Simulation summary

* boron-doped zinc blende GaN, 16.7 at.% on the cation sublattice, zero stress, one Ga$_{40}$B$_{8}$N$_{48}$ special quasirandom structure (SQS): LDA (remark: not checked against measurements) E − E$_{wz}$ 7.8 meV per formula unit
* SiH$_{2}$(ads) → SiH(ads) + H(ads) on the Cu(111) surface: rev-vdW-DF2 (remark: this method missed its lab check) intrinsic activation energy of the surface step, from the adsorbed reactant 0.25 eV
* tantalum-doped 2H-MoS$_{2}$ (P63/mmc) at a doping level of 3.7×10²⁰ atoms/cm³ (2% Mo-site substitution), non-SOC calculation, bulk layered phase, ordered array of charge-neutral dopants, undoped lattice constants from r2SCAN+rVV10: LAK on r²SCAN+rVV10 geometries (remark: not checked against measurements) rigid-band E$_{V}$ − E$_{F}$ of the undoped host at the same hole density 0.243 eV, N(E$_{F}$) of the undoped host with rigid bands at the same hole concentration 2.3e+21 per eV per cm³
* the aqueous equilibrium [Cr(H2O)6]³⁺ + HO2⁻ ⇌ [Cr(HO2)(H2O)5]²⁺ + H2O, ligand, in any protonation state: peroxide: r²SCAN-D4/SMD//B3LYP-D4 with 12 explicit outer waters (remark: the same calculation in ωB97M-V/SMD missed its lab check; the method's mean absolute error on like measurements is 1.9 log units) log10 of the complex formation constant at 25 °C 7.7